Calculated properties

CH<sub>3</sub>C(O)CHC(CH<sub>2</sub>)O(a) → CH<sub>2</sub>C(O)CHC(CH<sub>2</sub>)O(a) + H(a) on the Rh(111) facet by rev-vdW-DF2 (remark: not checked against measurements) -> reaction energy with each species adsorbed separately -0.40 eV
cubic scandium trialuminide (Pm-3m, #221), γ-line for a rigid shift of 1/2[1-10] on the (111) plane, cut at d = 2.34 Å, in-plane biaxial strain ε<sub>∥</sub> = +2% (tension positive) by LDA on r2SCAN geometries (remark: not checked against measurements) -> unstable SFE with out-of-plane relaxation only 1015 mJ/m², γ-surface energy at the full slip vector, atoms relaxed only perpendicular to the slip plane 610 mJ/m²
P + Sb system (two neutral atoms in free space), zero of energy at infinitely separated atoms, lowest electronic state obtained by scalar-relativistic MP2 (remark: not checked against measurements) -> interaction energy ΔE<sub>int</sub> at 0.7 Å 508.5 eV, interaction energy ΔE<sub>int</sub> at 0.8 Å 308.2 eV, interaction energy ΔE<sub>int</sub> at 0.9 Å 192.5 eV, interaction energy ΔE<sub>int</sub> at 1 Å 124.6 eV, interaction energy ΔE<sub>int</sub> at 1.1 Å 82.78 eV, interaction energy ΔE<sub>int</sub> at 1.2 Å 55.40 eV
hydroxylated α-cristobalite SiO<sub>2</sub>(101) with 4.9 single silanols per nm², reaction O-SiMe2(NMe2)* + N2O → O-SiMe(NMe2)(OMe)* + N2 (oxidant's insertion; following O-H* + SiMe2(NMe2)2 → O-SiMe2(NMe2)* + HNMe2; the grafted Si is bonded to one O of the surface), lateral cell area of 1.63 nm² by rev-vdW-DF2//r2SCAN+rVV10 (remark: not checked against measurements) -> adsorption energy before reaction, E(adsorbed) − E(separated) -0.24 eV, energy of the separated products relative to the separated reactants -2.73 eV, energy change from the separated reactants to the separated products, at the energetically preferred site found -2.84 eV, ΔE<sub>rxn</sub> from the separated reactants to the adsorbed products, prior to desorption -2.88 eV, desorption energy of the gaseous product 0.15 eV